Calculated properties

barium orthogermanate (space group P21/c), V_{O}, Wyck. 4e, frac. coords [0.15, 0.18, 0.14]
functional: HSE06
transition level above valence band (+2/0): 2.80 eV
transition level below conduction band (+2/0): 3.02 eV

Hf2ON2 (space group P1), H_{i}
functional: r2SCAN with HSE06 band edges
transition level above valence band (+1/-1): 2.24 eV
transition level below conduction band (+1/-1): 0.92 eV